formula, symmetry, functional, remark, formation energy per atom [eV/atom]
TlCdInBr6, No. 149, MACE-MPA-0 (machine-learned potential), -, -1.03
YAgAl, No. 189, OFR2, -, -0.45
LaPtZn2, R3m, HSE06, doubtful: it includes the strain energy of another functional's geometry, -0.73
Sc3PtZn3Si2, No. 189, r2SCAN, -, -0.82
FeCuS, No. 129, r2SCAN, -, 0.09
LiZrPtGa, F-43m, r2SCAN, -, -0.94
Ru2Ga3, No. 139, MACE-MPA-0 (machine-learned potential), -, -0.31
SrPdAg4, No. 216, MACE-MPA-0 (machine-learned potential), -, -0.19
PdPtAgZn, I4/mmm, r2SCAN+SOC, -, -0.34
Ba2RuAlO6, No. 225, PBEsol, not the ground state, -2.36
Sc4Fe3Ru, No. 229, HSE06, doubtful: the cell isn't fully relaxed, -0.21
Hf6Mn3NiIr2, Immm, r2SCAN, -, -0.47
Ca2CuAl3, No. 166, PBEsol, -, -0.30
BeZn3Se4, No. 160, PET-OMat-S (machine-learned potential), -, -0.70
Nb2CrMo3, No. 166, HSE06, -, 0.25
Sn2Pb5Si, P3m1, r2SCAN, -, 0.24
LiCu6Ge, P-6m2, r2SCAN+rVV10, -, -0.01
Ti2PtAl3, No. 156, r2SCAN, -, -0.35
Mo2H, C2/m, r2SCAN, -, 0.13
MgY2ScC, No. 123, r2SCAN, -, -0.38
V4NbC4, No. 87, PET-OMat-S (machine-learned potential), -, -0.54
SrMg5As4, P-3m1, PET-OMAD-S (machine-learned potential), -, -0.78
Zr4PdHg, P4/mmm, PET-OMat-S (machine-learned potential), -, -0.33
Rb2TlSbO4, No. 44, mBEEF, -, -1.57
ScNi4Al, No. 65, optB86b-vdW, -, -0.50
BaLa2Cu, P4mm, PET-MAD-S 1.6 (machine-learned potential), -, 0.02
Cd2AlPN4, Pmn21, PBEsol, -, -0.49
ordered Mg0.75Zn0.25S0.5Se0.5, No. 5, SG4, doubtful: it includes the strain energy of another functional's geometry, -1.08
W5Ti3, No. 115, r2SCAN+SOC, -, 0.09
ZrTiSe3S3, Pm, PET-OMAD-S+D3(BJ) (machine-learned potential), -, -1.14
Mo4Pt3Ag, No. 35, r2SCAN+rVV10, doubtful: it includes the strain energy of another functional's geometry, -0.11
Ba3BeN2O, No. 123, PBEsol, -, -1.27